With r2SCAN, we obtain for Sc4Ni2Cu3 in P-3m1 an average volume per atom of 15.8 Å3/atom. With r2SCAN, we obtain for Mn$_{6}$GeSi in P4/mmm an average volume per atom of 12.4 Å3/atom.